First-principles data

compound & symmetry & method & magnetization M [μ_B/atom] \\
\hline
RuOF & P41212 & DFT (r2SCAN) & 0.00 \\